First-principles data

## trigonal Pt₈Ag(0001) slab (space group P3̄1m), 13.6-Å-thick slab
DFT-PBEsol results
calculated band gap: 0.00 eV

## Ni₅SnAs₂, (001) thin film, thickness: approx. 11 Å, indexing: ordered cell
MS1 results
calculated band gap: 0.00 eV